GeC3Si6 (space group No. 8), -1% biaxial strain in the (001) plane by PBEsol -> a-axis lattice constant 11.28 Å, unit-cell edge length b 3.300 Å, unit-cell edge length c 8.469 Å, mass density 3.303 g/cm³, ⟨d_NN⟩ 1.892 Å, minimum distance from C to its nearest neighbors 1.569 Å
AsPN2Cl4 (space group No. 8), +1.5% uniaxial strain along [010] by PBE+D3(BJ) -> a-axis lattice constant 6.672 Å, unit-cell edge length b 11.67 Å, unit-cell edge length c 4.967 Å, mass density 2.369 g/cm³, ⟨d_NN⟩ 1.860 Å, minimum distance from As to its nearest neighbors 1.743 Å
ordered Sc0.5In0.25Al0.25N (space group No. 10) by PBEsol -> lowest q = 0 optical phonon frequency ν_opt (minus sign if imaginary) 147.7 cm⁻¹, one-third of the trace of the high-frequency dielectric tensor 8.498, zero-frequency electronic refractive index (directional average) 2.915
2H-gallium(III) antimonide by SevenNet-l3i5+D3(BJ) (machine-learned potential) -> lowest q = 0 optical phonon frequency ν_opt (minus sign if imaginary) 40.22 cm⁻¹
Ti4Ir7Ge6 (space group No. 229), on the lattice of Ti4Co7Ge6 by PW91 -> calculated bandgap 0.00 eV
TiPtSi (space group No. 216) by PBE -> ε_s 23.5
BaTaO3 (space group No. 221) by LDA -> electronic density of states near the Fermi level (within about 0.2 eV) 0.219 states/eV per atom
ordered AlP0.5As0.5 (space group No. 160) by r2SCAN -> m_e* 0.32 m_0